We ran DFT (r2SCAN) on the Frank partial bounding an extrinsic stacking fault in cubic AlAs (space group F-43m) (Burgers vector 1/3⟨111⟩, line along ⟨110⟩, fault plane (111), lowest core structure found, dipole array with cores 19 Å apart) (remark: not checked against measurements; the cell has little or no gap, so it may not be converged) and found that its smallest Al-As bond distance at the Al core is 2.38 Å, its largest Al–As bond distance at the Al core is 2.64 Å, its shortest Al-Al bond length at the Al core is 2.61 Å and its maximum Al–Al bond length at the Al core is 2.70 Å.